Simulation summary

With HSE06, we obtain for polar orthorhombic (Pca21) ZrO2 with Ti on 3.12% of the cation sites (stress-free, one quasi-random Zr31TiO64 cell) (remark: not checked against measurements) a calculated band gap (counting any defect levels) of 4.8 eV. Calculations on 12.5 cat.% Al + 6.25 cat.% Si co-doped tetragonal HfO2 (P42/nmc) with compensating O vacancies on 3.12% of O sites (stress-free, one quasi-random Hf26Al4Si2O62 cell) with r2SCAN+rVV10 (remark: not checked against measurements; the tetragonal cell is distorted, and is tetragonal only on average) yield a calculated band gap (counting any defect levels) of 4.7 eV. Calculations on a 5-layer stack of MoS2 in AbA BcB CaC AcA CbC stacking (sites lettered from the bottom, anions in capitals) with rev-vdW-DF2 with spin-orbit coupling (remark: not checked against measurements) yield a calculated band gap of 0.9 eV. Calculations on the polar Pca2₁ phase of HfO2 with 3.12 cat.% Be and compensating vacancies on 1.56% of O sites (stress-free, one quasi-random Hf31BeO63 cell) with HSE06 on r2SCAN+rVV10 geometries (remark: not checked against measurements) yield a calculated band gap (counting any defect levels) of 5.4 eV. With r2SCAN+rVV10, we obtain for Pbcn-phase HfO2 with Co substituting 6.25% of the cations, compensated by O vacancies at 3.12% of O sites (stress-free, one quasi-random Hf30Co2O62 cell) (remark: not checked against measurements) a calculated band gap (counting any defect levels) of 1.9 eV. Calculations on Gd/Nb co-doped tetragonal HfO2 (P42/nmc) with 6.25% Gd and 6.25% Nb on the cation sites (stress-free, one quasi-random Hf28Gd2Nb2O64 cell) with r2SCAN (remark: not checked against measurements; the tetragonal cell is distorted, and is tetragonal only on average; 4f levels left out) yield a calculated band gap (counting any defect levels) of 3.8 eV. Calculations on rutile TiO2 with 1 Zr for Ti in 8 formula units ((001) film at 0% biaxial strain, space group C2/m) with r2SCAN+rVV10 (remark: not checked against measurements) yield a calculated band gap of 2.3 eV. Calculations on silicon-doped tetragonal-phase ZrO2 (P42/nmc), doping level 12.5% of cation sites (stress-free, one quasi-random Zr28Si4O64 cell) with HSE06 on r2SCAN+rVV10 geometries (remark: not checked against measurements; the tetragonal cell is distorted, and is tetragonal only on average) yield a calculated band gap (counting any defect levels) of 5.6 eV. Calculations on the 8-formula-unit perovskite SrTiO3 cell containing 2 In in place of Ti and 1 vacant O site (lowest arrangement found, stress-free, space group P1) with DD-PBE0 on r2SCAN+rVV10 geometries (remark: not checked against measurements) yield a calculated band gap of 3.8 eV. Calculations on polar orthorhombic Hf0.5Zr0.5O2 (space group 29) with a cation-site Si fraction of 6.25% (clamped to the polar phase's (111) plane at 0% biaxial strain, in its own lowest orientation, one quasi-random Hf15Zr15Si2O64 cell) with HSE06 on r2SCAN+rVV10 geometries (remark: not checked against measurements) yield a calculated band gap (counting any defect levels) of 5.6 eV. With HSE06 on r2SCAN+rVV10 geometries, we obtain for antipolar orthorhombic (Pbca) HfO2 with Sr on 3.12% of the cation sites and compensating vacancies on 1.56% of the O sites (clamped to the polar phase's (001) plane at 0% biaxial strain, in its own lowest orientation, one quasi-random Hf31SrO63 cell) (remark: not checked against measurements) a calculated band gap (counting any defect levels) of 5.9 eV. Calculations on vacancy-compensated Ca-doped HfO2 (monoclinic, P21/c) with 3.12% Ca on cation sites and 1.56% vacancies on O sites (clamped to the polar phase's (111) plane at +2% biaxial strain, in its own lowest orientation, one quasi-random Hf31CaO63 cell) with r2SCAN (remark: not checked against measurements) yield a calculated band gap (counting any defect levels) of 4.2 eV.